Simulation summary

Task: estimate the PET-OMat-S (machine-learned potential) result for Rh₇Ga (Fm3̄m, No. 225).
Answer: bulk modulus 228 GPa

Q: What does r2SCAN give for YNiC2 (Amm2)?
A: The bulk modulus is 166 GPa.

Q: What does PBEsol give for WMnCrAl (F4̄3m, No. 216)?
A: The bulk modulus is 237 GPa.

Q: What does r2SCAN give for NaSnH (Ama2)?
A: The bulk modulus is 20 GPa.

Task: estimate the SevenNet-l3i5 (machine-learned potential) result for IrRuPt₂O₈ (Immm, No. 71).
Answer: bulk modulus 242 GPa

Task: estimate the PBEsol result for Ag2HgSnS2TeSe (Cm).
Answer: bulk modulus 52 GPa

Q: What does PBEsol give for Ga₄BSb₅ (I4̄, No. 82)?
A: The bulk modulus is 59 GPa.

Task: estimate the HSE06 result for MgRuGa (Pmmm).
Answer: bulk modulus 110 GPa

Q: What does PBEsol give for Be₂Cd₂SeTe₃ (Amm2, No. 38)?
A: The bulk modulus is 52 GPa.

Q: What does PET-MAD-S 1.6 (machine-learned potential) give for Ag₂ZnGeTe₄ (I4̄2m, No. 121)?
A: The bulk modulus is 45 GPa.

Task: estimate the PBEsol result for LaScAu₂O₆ (P2/m, No. 10).
Answer: bulk modulus 111 GPa

Task: estimate the PET-OMat-S (machine-learned potential) result for ordered InAs₀.₈Sb₀.₂ (I4̄, No. 82).
Answer: bulk modulus 46 GPa

Task: estimate the r2SCAN result for Na₂InBiIBr₅ (P1, No. 1).
Answer: bulk modulus 16 GPa

Q: What does PBEsol give for Sr3Ag2PdZn3Ga3 (Cm) (remark: doubtful: it relaxed to a cell whose proportions differ from the given one's by over 8%)?
A: The bulk modulus is 50 GPa.

Task: estimate the PBEsol result for BaMoRuAs₂ (I4̄m2, No. 119).
Answer: bulk modulus 84 GPa

Q: What does PET-MAD-S 1.6 (machine-learned potential) give for Sc₃S₄ (I4/mmm, No. 139)?
A: The bulk modulus is 81 GPa.